Calculated properties

Within RPBE, a single Ru adatom on Ru(0001) with the in-plane lattice expanded by 3% in both directions (remark: the same calculation in r2SCAN+rVV10 missed its lab check on metal adatoms) is found to have an adsorption energy referenced to the isolated gas-phase atom (negative if bound) of -5.063 eV.
Within HSE, an O vacancy (charge +1; the missing O was bonded to 4 Zn; nearest metals Zn at 1.9 Å, Zn at 1.9 Å, Zn at 2.0 Å, Zn at 2.4 Å and Zn at 3.4 Å) in a-In-Zn-O (cation ratio In:Zn = 1:2) (remark: not checked against measurements; a learned potential made the glass; it may ionize in a larger cell) is found to have an energy relative to the average of the two neighboring charge states (positive if this form is never stable) of 0.42 eV.
Within r2SCAN molecular dynamics, the Ge PKA in SiGe in No. 216 (individual trajectory, 144-atom cell, T = 0 K, struck atom bound to 4 Si atoms and given 13.1 eV of kinetic energy, directed about 3° from [111] and 68° from the direction of a bonding partner, Si atom 4.1 Å forward along the recoil axis at a lateral offset of 2.1 Å) is found to have a distance of the primary knock-on atom (PKA) from its initial position at 6.85 fs of 0.40 Å, a distance of the primary knock-on atom (PKA) from its initial position at 8.8 fs of 0.51 Å, a distance of the primary knock-on atom (PKA) from its initial position at 12.8 fs of 0.74 Å, a distance of the primary knock-on atom (PKA) from its initial position at 19.03 fs of 1.07 Å, a distance of the primary knock-on atom (PKA) from its initial position at 27.81 fs of 1.52 Å and a distance of the primary knock-on atom (PKA) from its initial position at 39.89 fs of 2.07 Å.
Within r2SCAN+rVV10, the added Co atom (originally bonded to 3 Co) carrying 1 CO on (0001) surface of cobalt with one adatom (A = 1.31 nm² per surface cell) (remark: a state may be metastable) is found to have a Bader charge of the Co atom of 0.34 e, a total ligand charge from Bader analysis of -0.22 e, an outward relaxation of the Co atom of 0.12 Å, a shortest Co–surface bond length of 2.31 Å and a remaining back-bond count of the Co atom to the surface of 3.
Within HSE06 on r2SCAN+rVV10 geometries, an isolated slab with 4 metal-atom layers built from bulk non-polar Pbcn HfO2 in the (010) orientation (indices based on a 4.9 × 5.7 × 5.2 Å unit cell, bare surfaces) (remark: not checked against measurements; the k-mesh can miss a band edge) is found to have an Eea relative to the bulk conduction-band edge (mean of both sides) of 2.12 eV.
gaseous BCl(OMe) (name: chloro(methoxo)boron) was studied in ωB97X-D3(BJ), where its Hirshfeld partial charge on boron equals 0.13 e, its Hirshfeld partial charge on chlorine equals -0.09 e, its Hirshfeld fragment charge of CH3O equals -0.04 e, its Hirshfeld spin population ρ_spin(B) equals 0.74, its Hirshfeld spin population ρ_spin(Cl) equals 0.14 and its Hirshfeld spin pop. on OMe equals 0.13.
Within scalar-relativistic r2SCAN, the isolated neutral Ba–Pb diatomic system (vs. Ecm, classical scattering on the repulsive part of V(r), lowest state found) (remark: not checked against measurements) is found to have a σm at 100 eV of 6.51 Å², a σm at 300 eV of 4.14 Å², a σm at 1000 eV of 2.39 Å² and a σm at 3000 eV of 1.33 Å².
the aqueous cleavage of the Si-N bond of SiF3-NHSiH3 (a cluster model of silicon nitride) by water (helped by H2SO4) (3 further explicit waters, etchant at 1 mol/L, its parts already together, associative path) was studied in PBE0-D3(BJ)/SMD//B3LYP-D4 (remark: this method missed its lab check; the change with temperature is unreliable; rough, as its top isn't a saddle; ωB97M-V's Si-N barriers are far below those from measured etch rates), where its log10 of the per-bond transition state theory rate in s⁻¹ at 80 °C with 1 M preformed etchant complex equals 4.2 and its log10 of the per-bond transition state theory rate in s⁻¹ at 160 °C with 1 M preformed etchant complex equals 4.1.
The V_O–N_O pair in m-ZrO2 (in the most stable geometry along its diffusion pathway) was studied in GGA-PBEsol (remark: a rival form or path lies close; not checked against measurements), where its relaxation volume ΔV_rel of the +1 charge state, Fermi energy at the valence band edge equals 0.6 Å^3 and its defect relaxation volume in charge state +1 at EF = E_CBM equals 1.5 Å^3.
Within HSE06 on r2SCAN geometries, an In atom (neighbours O at 2.12, 2.15, 2.18, 2.20, 2.26 and 2.34 Å; nearest metal Ga at 3.05 Å; 4.8 Å from the defect) at an O vacancy (charge +1; the missing O was bonded to 1 In and 2 Ga; nearest metals Ga at 1.7 Å, Ga at 1.8 Å, In at 2.5 Å, In at 3.5 Å and In at 3.8 Å) in a-In-Ga-O (cation ratio In:Ga = 1:1) (remark: not checked against measurements; a learned potential made the glass; this method's Ga and In couplings were 30 to 70% too small in two measured radicals; the isotropic part lacks core polarization; this form is never the stable one in HSE06) is found to have a ¹¹⁵In isotropic hyperfine coupling constant of 65.2 MHz, a ¹¹⁵In HFCC (smallest-magnitude principal component) of 63.3 MHz, a middle eigenvalue of the In-115 hyperfine matrix (ordered by magnitude) of 63.7 MHz and an A_max(¹¹⁵In) (hyperfine principal value of largest magnitude) of 68.7 MHz.
A top Zn atom (originally bonded to 3 O) carrying 2 HCOO (the surface has 2 H on its O atoms) on clean w-ZnO(10-10) (A = 1.34 nm² per surface cell) was studied in r2SCAN+rVV10 (remark: a state may be metastable), where its Bader charge of the Zn atom equals 1.37 e, its total ligand charge from Bader analysis equals -1.45 e, its outward relaxation of the Zn atom equals 0.59 Å, its shortest Zn–surface bond length equals 1.98 Å and its remaining back-bond count of the Zn atom to the surface equals 3.
Within DD-r2SCAN, the F_i–Sn_Ga pair in InGaZnO4 in No. 10 (cation-ordered structure, lowest-energy configuration for each charge state) (remark: not checked against measurements) is found to have a lowest principal value of the force dipole tensor at defect charge q = 0 (positive when it dilates the crystal) of 13.4 eV, an intermediate eigenvalue of the elastic dipole tensor in charge state 0 (positive for lattice expansion) of 18.1 eV and a highest principal component of the elastic dipole tensor, P_max (charge state 0, positive for expansion of the host) of 19.1 eV.
the MoNI2(a) + H(a) → MoNI(a) + HI(a) step on a β-Mo2N(001) slab with both Mo and N in the terminating layer was studied in RPBE//rev-vdW-DF2 (remark: only an estimate, as no saddle converged), where its energy barrier measured from the isolated adsorbed reactants equals 1.84 eV.
the electron-induced heterolysis As(SH)2 → As(SH)⁺ + SH⁻ in the gas phase was studied in B2GP-PLYP-D3(BJ)//ωB97X-D3(BJ) (remark: not checked against measurements), where its thermodynamic threshold energy at 0 K equals 8.46 eV.
the dissociative attachment process e + HCN → H + CN⁻ in the gas phase (parent molecule: hydrogen cyanide) was studied in ωB97M-V//ωB97X-D3(BJ) (remark: not checked against measurements), where its thermodynamic threshold energy at 0 K equals 1.46 eV.
Within rev-vdW-DF2, ZnCl* + H* → Zn* + HCl* on the Rh(111) surface (remark: this method missed its lab check; no saddle, and the path may rise further) is found to have a peak energy of the proposed reaction pathway with respect to the separately adsorbed reactants of 1.31 eV.
The reaction Si-H* + SiMe3(NMe2) → Si-SiMe3* + HNMe2 (SiMe3(NMe2) = (dimethylamino)trimethylsilane) on β-Si3N4(0001) with 6.0 Si-H and 6.0 NH per nm² (1.50 nm² cell) was studied in r2SCAN+rVV10, where its dTS(H–N) of the bond formed in the reaction equals 1.04 Å, its Si-Si separation at the saddle point (bond formed in the reaction) equals 3.20 Å, its dTS(Si–H) of the bond cleaved in the reaction equals 2.52 Å and its lower bound on ν_imag of the transition state equals 45 cm⁻¹.
Within r2SCAN+rVV10, SiCl4 adsorbed on bare Ge(100), with buckled dimers (p(2×2)) (coverage 0.78 per nm², reacted: split into SiCl3 (on Ge) and Cl (on Ge), 1 Si-Cl bond opened) (remark: this method missed its lab check; other products may be lower) is found to have a ΔE_ads, reactive, from the gas phase (exothermic < 0) of -1.75 eV.
The etch step (*O)SiF3 + H2O(g) + H2O(g) → *OH + H2O(g) + SiF3(OH)(g) (H2O breaking the last Si-O back bond, with a second H2O as the proton's relay; once the site has reacted with 2 HF) on a-SiO2 surface with OH coverage of 4.1 nm⁻² (scission of the 1.60 Å bond at the Si with starting bonds Si-F 1.56, 1.57, 1.57 Å and Si-O 1.60 Å, in-plane cell area 1.45 nm²) was studied in r2SCAN+rVV10 (remark: one patch of a glass that a learned potential made; one site of one small amorphous model; the surface is metastable, as it has a lower form), where its energy of the highest occupied state of the initial slab, referenced to vacuum equals -8.19 eV, its LUMO level of the slab before the etch step (E_vac = 0) equals -1.76 eV, its highest occupied eigenvalue of the reacted slab, referenced to the vacuum level, with no gas-phase products present equals -7.96 eV and its slab LUMO energy vs. vacuum after reaction, with any gas-phase product removed equals -1.52 eV.
Within a collision-limit estimate on ωB97M(2)//PBE0-D3(BJ), the gas-phase reaction Zr(NMe2)3(acac) → Zr(NMe2)3 + acac (acac: acetylacetonato) (remark: not checked against measurements) is found to have a log10(k∞,max/s⁻¹) at 200 °C of -35.3, a log10(k∞,max/s⁻¹) at 300 °C of -25.5 and a log10(k∞,max/s⁻¹) at 400 °C of -18.6.
A C atom (bonded to H and 2 O, and to N of the surface) of intact adsorbed HCOOH on bare (10-10) face of AlN (surface coverage 1.08 nm⁻²) was studied in PBEsol ΔSCF on r2SCAN+rVV10 geometries (remark: not checked against measurements; at best metastable, as a reacted form is lower), where its ΔEb(C 1s) relative to the C site with bonds to H and 2 O in an isolated HCOOH molecule equals -2.99 eV.
wurtzite ZnO doped with 8.33% Ca on the cation sites ((0001)-oriented film at +1% biaxial strain, single Zn44Ca4O48 special quasirandom structure, monodomain) was studied in DFT-LDA (remark: the same calculation in r2SCAN+rVV10 missed its lab check), where its clamped-film piezoelectric coefficient d33,f along the film normal equals 9.25 pm/V.
Within r²SCAN, cleavage along a (111) plane doped with Ca at Cu sites in Cu in No. 225 (Ca coverage 4.52 atoms nm⁻² or 1 per 4 primitive 1×1 cells, no net cell charge, cleavage through a 2.06 Å interlayer gap, Ca on the relaxed free surface after separation) is found to have a WF (of the face with Ca) of 2.09 eV.
Within LAK on r2SCAN geometries, an In atom (neighbours O at 2.06, 2.10, 2.13, 2.19 and 2.33 Å; nearest metal Ga at 3.03 Å; 4.63 Å from the defect) at an O vacancy (charge +1; the missing O was bonded to 1 In and 2 Ga; nearest metals Ga at 2.0 Å, In at 2.1 Å, Ga at 2.6 Å, Ga at 2.9 Å and In at 3.6 Å) in amorphous In-Ga oxide (In:Ga = 2:1) (remark: not checked against measurements; a learned potential made the glass; the structure isn't a minimum in HSE06; it may ionize in a larger cell; the isotropic part lacks core polarization; this form is never the stable one in HSE06) is found to have a ¹¹⁵In isotropic hyperfine coupling constant of 169 MHz, a ¹¹⁵In HFCC (smallest-magnitude principal component) of 167 MHz, a middle eigenvalue of the In-115 hyperfine matrix (ordered by magnitude) of 168 MHz and an A_max(¹¹⁵In) (hyperfine principal value of largest magnitude) of 172 MHz.